Simulation summary

β-Ge3N4 (space group P63/m) by PBE -> calculated smallest direct gap 2.207 eV
InSe, two-dimensional structure, +2% biaxial strain in its plane by GLLB-SC -> calculated smallest direct gap 2.072 eV